Calculated properties

Formula  Symmetry  System  Method  Result
CsBeBrCl2  Cc  -1.2% uniaxial strain along [100]  DFT (r2SCAN)  cell length a 7.335 Å; lattice parameter b 14.13 Å; c 6.005 Å; mass per unit volume 3.124 g/cm3; mean distance to the closest neighbouring atom 2.343 Å; shortest Cs–neighbor distance in the first coordination shell 3.546 Å
Sc₃AuIn₂Al₃  P6̄2m  -  DFT-PBEsol  formation energy -0.54 eV per atom
ordered In₀.₅Al₀.₅P  P3m1  -  PET-MAD-S 1.6+D3(BJ) (machine-learned potential)  orientation-averaged phonon thermal conductivity at room temperature 38.51 W/m·K; lattice thermal conductivity perpendicular to the c axis at room temperature 44.77 W/m·K; c-axis component of the lattice thermal conductivity tensor at room temperature 25.99 W/m·K; average lattice thermal conductivity of the isotopically pure crystal at room temperature 38.66 W/m·K
SnFe2I6  C2/m  -  B3LYP  net spin moment 0.89 μB per atom